## free-standing (100) slab of tetragonal (P42/nmc) Hf0.5Zr0.5O2 with 16 cation layers, indexed on a 3.6 × 3.6 × 5.2 Å cell, Hf and Zr in alternate planes, bare
r2SCAN+rVV10 results
remark: not checked against measurements
effective coordination number in cation layer 1 (counted from the surface, mean of both faces): 5.6
effective coordination number in cation layer 2 (counted from the surface, mean of both faces): 6.6
effective coordination number in cation layer 3 (counted from the surface, mean of both faces): 6.1
effective coordination number in cation layer 4 (counted from the surface, mean of both faces): 6.65
effective coordination number in cation layer 5 (counted from the surface, mean of both faces): 6.35
effective coordination number in cation layer 6 (counted from the surface, mean of both faces): 6.7

## reaction Ni(acac)2* → Ni(acac)* + acac* on Al/Ni-terminated NiAl(110), acac: acetylacetonate
r2SCAN+rVV10//rev-vdW-DF2 results
remark: the same calculation in rev-vdW-DF2 missed its lab check; no saddle was found on the path
energy of the proposed path's top above the adsorbed reactant: 0.33 eV
energy of the proposed path's top relative to the gas-phase reactant: -2.02 eV

## slab model of the monoclinic HfO2 (-101) surface (P21/c, free-standing, 8 cation layers), with 1 HCl taken up on each face per 35 Å² cell
r2SCAN+rVV10 results
remark: not checked against measurements
spacing between cation layers 1 and 2 (counted from the surface, mean of both faces): 1.863 Å
spacing between cation layers 2 and 3 (counted from the surface, mean of both faces): 2.037 Å
spacing between cation layers 3 and 4 (counted from the surface, mean of both faces): 1.975 Å
spacing between cation layers 4 and 5 (counted from the surface, mean of both faces): 1.968 Å

## the asymmetric 48.6° grain boundary (2 -5 0)/(-14 -1 8) (Σ87) in fcc Cu
LAK + Landauer transport results
remark: the same calculation in r2SCAN missed its lab check
specific resistance: 0.219 fΩ m²
mean electron reflection probability (incident from the (2 -5 0) grain): 19.7 %
mean electron reflection probability (incident from the (-14 -1 8) grain): 20.5 %
Landauer conductance per area: 0.9189 ×10¹⁵ S/m²

## YAlGe (space group Cmcm), r2SCAN structure, axes a < c < b
HSE06 hybrid DFT results
mean Fermi velocity: 8.40 ×10⁵ m/s

## amorphous InGaZnO4, O atom (bonded to 1 In, 1 Ga and 1 Zn; 3.72 Å from the defect) at an O vacancy holding two H (charge +2; as one H on metal and a hydroxyl; the missing O was bonded to 1 In, 1 Ga and 1 Zn; nearest metals Ga at 1.8 Å, In at 2.4 Å, Zn at 2.5 Å, Zn at 3.0 Å and Ga at 3.6 Å)
HSE06 on r2SCAN geometries results
remark: such values missed their lab check; a learned potential made the glass
quadrupole coupling C_Q of ¹⁷O: 4.53 MHz

## amorphous In-Ga-Zn-O (In:Ga:Zn = 1:2:1), In atom (neighbours O at 2.08, 2.09, 2.15, 2.28 and 2.31 Å; H at 2.03 Å; nearest metal In at 3.05 Å; 2.03 Å from the defect) with the most spin in its sphere at an O vacancy holding two H (charge +1; as H2; the missing O was bonded to 2 In, 1 Ga and 1 Zn; nearest metals Zn at 2.3 Å, In at 2.3 Å, In at 2.5 Å, Ga at 2.5 Å and In at 3.3 Å)
r2SCAN meta-GGA results
remark: a learned potential made the glass; this form is never the stable one in HSE06
net s spin on the atom (in its PAW sphere): 0.045 electrons
net p spin on the atom (in its PAW sphere): 0.038 electrons
net d spin on the atom (in its PAW sphere): 0.015 electrons

## single gas-phase pair of neutral Mg and Xe atoms, lowest electronic state found, relative to the separate atoms
scalar-relativistic MP2 results
remark: not checked against measurements
interaction energy (1.1 Å apart): 84.29 eV
interaction energy (1.2 Å apart): 60.42 eV
interaction energy (1.3 Å apart): 44.09 eV
interaction energy (1.4 Å apart): 32.33 eV
interaction energy (1.5 Å apart): 23.68 eV
interaction energy (1.6 Å apart): 17.31 eV